| Formula | Space group | Functional | Result |
|---|---|---|---|
| monoclinic Cr2Ti3Nb2O13 | P2/m, monoclinic | r²SCAN+U | crystallographic density Dx 4.49 g/cm^3 |
| trigonal Ti2NbCl6 | P-31m, trigonal | r²SCAN+U+rVV10 | crystallographic density Dx 3.28 g/cm^3 |
| monoclinic MnScF6 | C2/m, monoclinic | r²SCAN | crystallographic density Dx 2.38 g/cm^3; formation energy ΔEcp relative to the most competing phases 40 meV atom⁻¹; atomization energy per atom 5.08 eV atom⁻¹ |
| SrCu3O4 | Cmmm | r²SCAN | crystallographic density Dx 5.35 g/cm^3; formation energy ΔEcp relative to the most competing phases 27 meV atom⁻¹; atomization energy per atom 4.43 eV atom⁻¹ |
| rhombohedral Ga3MoO6 | R-3, rhombohedral | r²SCAN | crystallographic density Dx 6.61 g/cm^3; formation energy ΔEcp relative to the most competing phases 52 meV atom⁻¹; atomization energy per atom 5.11 eV atom⁻¹ |
| trigonal EuB2O3F2 | P321, trigonal | r²SCAN+rVV10 | crystallographic density Dx 5.66 g/cm^3; atomization energy per atom 6.33 eV atom⁻¹ |
| monoclinic Ga2HfO4 | P2/m, monoclinic | r²SCAN | crystallographic density Dx 6.35 g/cm^3; atomization energy per atom 5.93 eV atom⁻¹ |
| monoclinic La2PtH3O2 | C2/m, monoclinic | r²SCAN | crystallographic density Dx 7.62 g/cm^3; atomization energy per atom 5.23 eV atom⁻¹ |